Computed values

Crystal, Space group, Case, Method, Remark, Result, expt.
BaCu2Al, R-3m, -, r²SCAN-L, -, density of states within about 0.2 eV of the Fermi energy 0.514 states/eV per atom; mean carrier speed at the Fermi energy 5.645 10⁵ m/s, -
chromium antimony triselenide, Pnma, -, r2SCAN, -, largest atomic spin magnetic moment 3.057 Bohr magnetons, -
Cs2SiH6, Fm-3m, "(110) face, film thickness 11.8 Å", HISS+SOC, -, theoretical minimum direct band gap 3.719 eV, -
GaAlS2Se, Cm, "(010) face, film thickness 9.3 Å", WC, "doubtful: the cells may differ in a second way, such as a distortion that only some of them made, so their differences needn't come from the stated change", ionisation energy 5.89 eV, -
MgC2, C2/m, -, PBEsol, -, conduction-band effective mass 0.45 m_e, -
bismuth selenide bromide, P63mc, "isolated sheet, 3-layer stack", HSE06+D3, doubtful, electron affinity χ 5.47 eV, -
Ga4Al3As7, P1, "neutral point defect As(Ga) (site 2 of 2), 42 atoms/cell", r2SCAN, -, mean outward NN displacement Δr around the defect 0.141 Å; maximum change in position of a host atom 0.152 Å, -
zinc-blende aluminium arsenide, F-43m, "(110) face, film thickness 8.0 Å", TPSS, -, ionisation energy 5.46 eV, AlAs (F-43m): ionisation energy 6 eV
α-PbO2-type titania, -, "point defect La(Ti), on 1 of 8 sublattice sites", r²SCAN+D3(BJ)-ATM, -, total spin moment ms of the cell 1 Bohr magnetons; largest atomic spin magnetic moment 0.356 Bohr magnetons, -
YScIr, Pnma, "(001) face, film thickness 12.8 Å", HISS, -, density of states within about 0.2 eV of the Fermi energy 0.677 states/eV per atom, -
TaRu3B, Pm-3m, "neutral point defect Ru(B), relative to the pure elements, supercell of 40 atoms", r2SCAN, -, formation energy E_f 7.09 eV, -
Fr2AgAuCl6, I4/mmm, "neutral point defect Ag(i), relative to the pure elements, supercell of 30 atoms", BEEF-vdW, doubtful: it includes the strain energy of another functional's geometry, formation energy E_f 0.91 eV, -
RuCuAl2, Fm-3m, -, rev-vdW-DF2, -, density of states within about 0.4 eV of the Fermi energy 0.427 states/eV per atom, -
SrAuP, I41md, "(100) surface, 6.4 Å film", r2SCAN, doubtful, density of states within about 0.2 eV of the Fermi energy 0.373 states/eV per atom, -
PtPd3Bi8, R-3, "neutral point defect Pt(Bi) (next to 1 Bi and 3 Pd), 24 atoms/cell", HISS, -, density of states within about 0.4 eV of the Fermi energy 0.376 states/eV per atom, -
Sc3Rh2Ag, P4/mmm, "(110) face, film thickness 9.0 Å", r²SCAN+D3(BJ)-ATM, -, work function Φ 3.84 eV, -